First-principles data

Crystal  Symmetry  Case  Method  Density of states within about 0.4 eV of the Fermi level [states/eV per atom]
cubic Cs2TaBr6  #225  neutral point defect Vac_Cs, supercell size: 36 atoms  HSE  0.723
rhombohedral CaRuGa2  #166  -  HSE  0.394
Hf5NiSb3  P63/mcm  -  HSE12s  0.499
tetragonal Ti2MnIr2NiAl2  #115  point defect Fe_Ni, substituted fraction x = 1/4  r²SCAN  0.404